- V3PdCu [I4mm], (001) face: r²SCAN (remark: on the Pd side of (001), with the saddle 0.90 eV below the gas) barrier to splitting gaseous O2 in r2SCAN 0.00 eV